Simulation summary

Within r2SCAN, Mn3Pd6Sn (C2/m) is found to have a cell volume per atom of 15 Å³/atom.
Within r2SCAN, Dy6Ge2SiS14 (No. 143) is found to have a cell volume per atom of 21 Å³/atom.
Within r²SCAN+rVV10, Sc5Te4Se4 (No. 13) is found to have a cell volume per atom of 27 Å³/atom.
Within r2SCAN, Pt4Ga3Ge4 (P63/mmc) is found to have a cell volume per atom of 18 Å³/atom.